{"formula": "Pt₅Cu₃", "sg": "R3̄m", "case": "carbon interstitial (Cᵢ)", "xc": "r²SCAN", "remark": "in a cell of 16 atoms", "binding energy of one added C atom [eV]": -2.21, "volume that one added C atom takes up [Å³]": 9.5}
{"formula": "Sr₂NbO₄", "sg": "I4/mmm", "xc": "r²SCAN", "largest atomic moment [μB]": 0.29, "magnetisation [T]": 0.00, "size of the spin polarisation at Fermi level [%]": 0.00, "lead of parallel spins over the best other order [meV per magnetic atom]": -6}
{"formula": "MgPd₆Sn", "sg": "P4/mmm", "xc": "r²SCAN", "bulk modulus [GPa]": 155}
{"formula": "Cu₂MgSiSe₃S", "sg": "Cm", "xc": "HSE", "calculated least direct gap [eV]": 2.22, "calculated band gap with spin-orbit coupling [eV]": 2.19}
{"formula": "Bi₂MnTe₄", "sg": "R3̄m", "xc": "r2SCAN+rVV10", "elongation of the equilibrium shape": 1, "flatness of the equilibrium shape": 2.95, "share of the equilibrium shape on its main form of face [%]": 56, "mean surface energy of the equilibrium shape [J/m²]": 0.30, "formation energy of a 5 nm particle [eV per atom]": -0.248, "sphericity of the equilibrium shape": 0.76}
{"formula": "ordered MnGa₀.₅Al₀.₅", "sg": "Pmmm", "xc": "r²SCAN", "bulk modulus [GPa]": 101}
{"formula": "PtN2", "sg": "Pa-3", "case": "Ti on Pt's site", "xc": "the study of a defect (r2SCAN, against HSE06's band edges)", "defect's formation energy in mid-gap, under the growth that favours it [eV]": 1.88}
{"formula": "ScCoNiSn", "sg": "F4̄3m", "xc": "r²SCAN", "formation energy [eV/atom]": -0.5}